1. the reaction 6 W(s) + (CH3)2NNH2(g) → 2 W2N(s) + 2 WC(s) + 4 H2(g): r2SCAN+rVV10//rev-vdW-DF2 (remark: not checked against measurements) electronic reaction energy -1.81 eV, reaction free energy with each gas at 1 bar (200 °C) -4.17 eV, reaction free energy with each gas at 1 bar (300 °C) -4.48 eV, reaction free energy with each gas at 1 bar (400 °C) -4.78 eV
2. the aqueous oxidation of the Si-H bond of Si(SiH3)(OH)2-H (a cluster model of silicon) by ClO⁻, 3 further explicit waters, etchant at 1 mol/L, multistep oxidation: ωB97M-V/C-PCM//B3LYP-D4 (remark: this method missed its lab check) Gibbs energy of the reactant complex relative to the separated reactants (25 °C) 7.7 kJ/mol, Gibbs energy of the first transition state relative to the separated reactants (Si-O forms, 25 °C) 28.2 kJ/mol, Gibbs energy of the intermediate relative to the separated reactants (adduct, 25 °C) 21.7 kJ/mol, Gibbs energy of the second transition state relative to the separated reactants (H-O forms, Si-H breaks and O-Cl breaks, 25 °C) 61.3 kJ/mol, Gibbs energy of the product complex relative to the separated reactants (25 °C) -431.9 kJ/mol
3. beta-gallia (C2/m), Sb-on-Ga substitution, Ga site type: 6 × O at mean 2.00 Å, spin polarization 0 μB at q = +2 and 1 μB at q = +1: HSE06 hybrid DFT (remark: one charge is never the lowest (negative U); the host also self-traps holes; such energies were too low in their lab check) vertical emission energy if radiative (hole capture at charge +1) 2.39 eV
4. Si₂Ge-back-bonded Ge dangling bond near the interface of SiO₂ with strain-free Si₀.₅Ge₀.₅(001), 1.4 Å into the Si0.5Ge0.5 from interface 1, total charge 0, reaction: Ge• + H2O → Ge-OH + H: r2SCAN+rVV10 + transition-state theory with a kT/h prefactor (remark: one path at one site in one model; the released atom ends up bonded, not free; more than one step, with one saddle converged; not checked against measurements) log10 of the zero-point-corrected forward rate per second (at 125 °C) -4.1, log10 of the zero-point-corrected forward rate per second (at 400 °C) 3.1, log10 of the zero-point-corrected reverse rate per second (at 125 °C) 3.6, log10 of the zero-point-corrected reverse rate per second (at 400 °C) 7.6
5. planar-constrained hexagonal h-GaN with 12.5% of the cations replaced by Li and 12.5% by P, σ = 0, single SQS configuration, Ga₃₆Li₆P₆N₄₈: DFT (PBEsol) (remark: not checked against measurements) lattice constant a 3.283 Å, lattice constant c 4.605 Å
6. amorphous 3:2:1 indium-gallium-zinc oxide, O atom (neighbours Zn at 2.00 Å (which has 3 O), Zn at 2.10 Å (4 O), In at 2.10 Å (4 O), In at 2.35 Å (5 O); 2.47 Å from the defect) at an O vacancy holding two H (charge 0; as two H on metals; the missing O was bonded to 1 In, 1 Ga and 1 Zn; nearest metals Ga at 1.8 Å, Zn at 1.9 Å, In at 2.2 Å, Ga at 3.2 Å and Ga at 3.5 Å): r2SCAN meta-GGA (remark: not checked against measurements; a learned potential made the glass; with the core hole its sign may differ) initial-state O 1s binding-energy shift (relative to its element's mean in the defect-free film) 0.29 eV, initial-state O 1s binding-energy shift (relative to the same atom without the defect) 0.39 eV
7. R3m InGaZnO₄ with 11.1% of the Zn atoms replaced by Tl (1.4×10²¹ cm⁻³), Ga/Zn layer-ordered crystal, periodic neutral dopants, pristine r2SCAN cell, no SOC: LAK on r2SCAN geometries (remark: the same calculation in HSE06 missed its lab check) theoretical change in the band gap on doping (between the host-like band edges) -0.212 eV
8. Pd2Si (P-62m), free-standing 1.25 nm thick (0001) film, 7 atomic layers, both faces Pd/Si-terminated and cut 1.75 Å above the next Pd/Si layer: r2SCAN meta-GGA (remark: not checked against measurements) excess energy over the bulk crystal (0 K, surplus atoms referred to diamond Si) 0.198 eV/atom, excess energy per nominal surface area (0 K, surplus atoms referred to diamond Si) 1.40 J/m²
9. chromium-doped zinc blende GaN, 16.7 at.% on the cation sublattice, σ = 0, single SQS configuration, Ga₄₀Cr₈N₄₈: HSE06 on r2SCAN+rVV10 geometries (remark: this method missed its lab check; a structure has almost no gap, so the k-mesh may be too coarse) theoretical band gap (counting any defect levels) 1.28 eV
10. indium gallium oxide (amorphous, 1 In per 2 Ga), O atom (bonded to 1 In and 2 Ga; 2.91 Å from the defect) (the higher in coupling of 2 such) at an O vacancy (charge 0; the missing O was bonded to 1 In and 2 Ga; nearest metals Ga at 1.5 Å, In at 1.5 Å, Ga at 2.5 Å, Ga at 3.3 Å and In at 3.4 Å): LAK on r2SCAN geometries (remark: such values missed their lab check; a learned potential made the glass) quadrupole coupling C_Q of ¹⁷O 5.12 MHz
11. alpha-AlF3 (R-3c), Se on F's site: r2SCAN meta-GGA local moment on the Se atom (charge +4, in its PAW sphere) 0.54 μB, local moment on the Se atom (charge 0, in its PAW sphere) 0.56 μB
12. alpha-Al2O3 (R-3c), Y on Al's site next to Zr on Al's site, in its lowest form at each charge: HSE06 hybrid DFT (remark: not checked against measurements) relaxation volume (charge -1, Fermi level at the valence band top) 29.0 Å³, relaxation volume (charge -1, Fermi level at the conduction band bottom) 20.8 Å³
13. zincblende carborundum, complex of a B-on-C substitution and an Al-on-Si substitution, 3C polytype, charge -1, spin 1/2, about C3v symmetry, nucleus: Si with 4 C at 1.87 to 1.89 Å, 4.66 Å from the atom with the most spin, mean of 3 alike: r2SCAN on HSE06 geometries (remark: the isotropic part lacks core polarization) isotropic ²⁹Si hyperfine coupling a -5.73 MHz, axial ²⁹Si hyperfine coupling b (A∥ = a + 2b) -1.23 MHz
14. Ge(110), with one H on each top Ge atom, after replacing 2.2 H per nm² by Cl, removal of one surface atom as GeCl(g), 1.36 nm² cell: HSE06//r2SCAN+rVV10 (remark: not checked against measurements; an upper bound) removal energy (at the easiest site found, with any ligands taken from the surface) 4.27 eV
15. monoclinic HfO2 (P21/c), Ca on Hf's site next to W on Hf's site, charge -2, spin 1, about C1 symmetry, nucleus: Hf with 7 O at 2.04 to 2.24 Å, 3.4 Å from the atom with the most spin: HSE06 hybrid DFT (remark: hardly checked against measurements for such a metal; the isotropic part lacks core polarization) isotropic ¹⁷⁷Hf hyperfine coupling a 8.20 MHz, axial ¹⁷⁷Hf hyperfine coupling b (A∥ = a + 2b) 0.25 MHz
16. NH₂/NH-terminated β-Si₃N₄(101̄0) (4.5 NH₂ nm⁻², 4.5 NH nm⁻²), band of the antisymmetric Si-N stretch of NH bonded to two Si (one mode per cell) at the reacting site after the step N-H* + SiMe3(NMe2) → N-SiMe3* + HNMe2, lateral cell size 1.3 nm²: r2SCAN+rVV10 (remark: the product may have lower forms) mean length of the stretching bonds 1.733 Å, Cartesian force constant between the bond's two atoms (along the bond) 18.2 eV/Å²
17. one F atom replacing one O atom in amorphous In-Ga oxide (In:Ga atomic ratio 2:1), averaged across sites: r2SCAN + transition-state theory (remark: a learned potential made the glass; not checked against measurements; a lower hop is often missed; one hop doesn't show how mobile it is) log10 of the lowest-barrier hop's rate per second (charge +1, F moves to another place, at 100 °C) -5.8, log10 of the lowest-barrier hop's rate per second (charge +1, F moves to another place, at 250 °C) -0.3, log10 of the lowest-barrier hop's rate per second (charge +1, F moves to another place, at 400 °C) 2.7
18. the aqueous cleavage of the Si-Ge bond of SiH2(OH)-GeH3 (a cluster model of SiGe) by HF2⁻ with NH4⁺, 3 further explicit waters, etchant at 1 mol/L, its parts already together, associative path: B3LYP-D4/C-PCM (remark: this method missed its lab check; ωB97M-V's barriers for Ge and SiGe are far above those from measured etch rates) Gibbs energy rise at 25 °C (between the two points that set ωB97M-V's barrier) 55.9 kJ/mol
19. InGaZnO4 (P2/m), W on In's site, Ga and Zn ordered in rows, charge +1, spin 1, on the In site with 6 O at a mean 2.19 Å, about C2h symmetry, nucleus: Ga with 5 O at 1.86 to 2.16 Å, 3.61 Å from the atom with the most spin, mean of 2 alike: HSE06 hybrid DFT (remark: sensitive to the k-mesh; rough, as it's sensitive to the k-mesh; the isotropic part lacks core polarization) principal ⁶⁹Ga hyperfine value (smallest in size) 14.4 MHz, principal ⁶⁹Ga hyperfine value (middle in size) 14.4 MHz, principal ⁶⁹Ga hyperfine value (largest in size) 16.6 MHz
20. GaN capped with SiO₂ on its polar surfaces, Ga dangling bond (backed by three N) with Si in place of the Ga (charge +1; spin moment 1 μB; 0.9 Å into the GaN from the interface at the Ga face (0001) of GaN; nearest its centre are Si at 0.0 Å, N at 1.8 Å and N at 1.8 Å) in a stack: PBEsol on HSE06 geometries (remark: atoms' shifts narrowly missed their lab check; one small model of the interface) initial-state Ga 2p binding-energy shift caused by the defect (mean over 2 atoms 3.2 Å from the defect's centre) 0.67 eV, initial-state O 1s binding-energy shift caused by the defect (one atom 3.2 Å from the defect's centre) 0.72 eV, initial-state O 1s binding-energy shift caused by the defect (one atom 3.4 Å from the defect's centre) 0.50 eV
21. Ga3AlP4 (P-43m), Ge on P's site, an ordered alloy, with the pure elements as reservoirs: r2SCAN with HSE06 band edges (remark: not checked against measurements) formation energy with Fermi level in mid gap 1.62 eV, most stable charge with Fermi level in mid gap -1 e
22. amorphous SiO₂ with 4.1 OH groups/nm², C atom (in a molecule with no bond to the surface; bonded to 3 H and N) of intact adsorbed MeNH2, θ = 0.69 nm⁻²: r2SCAN ΔSCF on r2SCAN+rVV10 geometries (remark: not checked against measurements; one small patch, and a learned potential made the glass; the surface is metastable, as it has a lower form) core-level C 1s binding-energy shift (relative to C bonded to 3 H and N in gaseous MeNH2) 0.13 eV, initial-state part of the C 1s shift (relative to C bonded to 3 H and N in gaseous MeNH2) 0.86 eV, final-state (screening) part of the C 1s shift (relative to C bonded to 3 H and N in gaseous MeNH2) -0.73 eV
23. TaAl3 (I4/mmm), D022 structure, under a constant hydrostatic pressure of 8 GPa, in tension along [100], other stresses relaxed, stress and strain counted from the hydrostatic state: r2SCAN meta-GGA (remark: past the first instability in r2SCAN) stiffness of the softest long-wavelength acoustic wave (at 13.8% tensile strain) 20.4 GPa
24. moly disilicide (MoSi₂) (I4/mmm), interstitial S atom, energetically preferred site, S surrounded by 3 Si and 3 Mo, off-site Si host atoms, with respect to the isolated S₂ molecule: PBEsol on rescaled r2SCAN geometries (remark: not checked against measurements) solution energy (without zero-point energy) 5.29 eV, solution energy (with zero-point energy from r2SCAN) 5.34 eV
25. rutile GeO2 (P42/mnm), Ag on Ge's site, charge -1, spin 1, about D2h symmetry, nucleus: Ge with 6 O at 1.82 to 1.93 Å, 2.91 Å from the atom with the most spin, mean of 2 alike: HSE06 hybrid DFT (remark: the isotropic part lacks core polarization) principal ⁷³Ge hyperfine value (smallest in size) 5.12 MHz, principal ⁷³Ge hyperfine value (middle in size) 5.26 MHz, principal ⁷³Ge hyperfine value (largest in size) 5.37 MHz
26. bixbyite indium sesquioxide (Ia3̄), Ir-on-In substitution, In site type: 6 × O at mean 2.18 Å, spin polarization 1 μB at q = +1 and 0 μB at q = 0: HSE06 hybrid DFT transition level above valence band (+1/0) 2.14 eV, transition level below conduction band (+1/0) 0.47 eV
27. NbAl3 (I4/mmm), Ni migration by the vacancy mechanism, on Al's site, paired with a vacancy of Al: optB86b-vdW on r2SCAN geometries (remark: not checked against measurements; activation energies built on it missed their lab check) migration barrier (within the (001) plane) 1.71 eV, upper bound on the migration barrier (in all three dimensions) 1.73 eV, top of the highest hop in which the guest moves (above the lowest guest-vacancy pair) 1.71 eV
28. bismuth at the [11̄0] tilt Σ3 (112) symmetric coincidence-site-lattice grain boundary in BCC Mo, one segregated atom for every 0.73 nm² of boundary: RPBE (remark: the same calculation in r2SCAN missed its lab check) segregation energy from a substitutional site in bulk Mo (negative if bound) (most stable site) -0.45 eV
29. reaction Pt(CH3)3(Cp)* → Pt(CH2)(CH3)2(Cp)* + H* on Si-terminated PtSi(011) (axes b < a < c) precovered with 15.8 Si per nm², simulation cell of 1.58 nm² in the surface plane: harmonic transition-state theory on optB88-vdW//rev-vdW-DF2 (remark: the same calculation in rev-vdW-DF2 missed its lab check on clean surfaces' barriers; the search may have missed a lower arrangement of the layer; may be too fast, as any rise to the separated fragments isn't counted) log10 of the forward rate constant in s⁻¹ (200 °C) -5.0, log10 of the forward rate constant in s⁻¹ (300 °C) -1.9, log10 of the forward rate constant in s⁻¹ (400 °C) 0.2, log10 of the reaction probability per collision from the gas (300 °C) -13.5
30. zincblende gallium(III) arsenide (F4̄3m), complex of the As vacancy and a Si-on-As substitution, q = -1, S = 1/2, approximately C1 symmetry: r2SCAN on HSE06 geometries (remark: this charge is never the stable one) net spin on all the As atoms 0.35 electrons, net spin on all the Ga atoms 0.65 electrons, net spin on all the Si atoms 0.00 electrons
31. monoclinic ZrO2 (P21/c), Mo on Zr's site, in its lowest form at each charge: r2SCAN meta-GGA (remark: not checked against measurements) transition level above valence band (+2/+1) 1.61 eV, pressure coefficient of the transition level's height above the valence band (+2/+1) 5 meV/GPa, pressure coefficient of the transition level's depth below the conduction band (+2/+1) -4 meV/GPa
32. the gas-phase oxidative addition MoI4 + H2 → MoH2I4: ωB97M-V//ωB97X-D3(BJ) Eckart tunneling factor at the highest transition state (100 °C, singlet path) 1, Eckart tunneling factor at the highest transition state (200 °C, singlet path) 1, Eckart tunneling factor at the highest transition state (300 °C, singlet path) 1, Eckart tunneling factor at the highest transition state (400 °C, singlet path) 1